DFT results

| Compound | Symmetry | Case | Method | Result |
|---|---|---|---|---|
| sodium bismuth disulfide (NaBiS2) | R-3m | (11-20) face, thickness t = 4.0 Å | DFT-LDA | electron affinity 2.8 eV |
| PbS | - | (001) film, about 12 Å thick, with Hg for the outermost Pb | optB86b-vdW | work function 5.7 eV |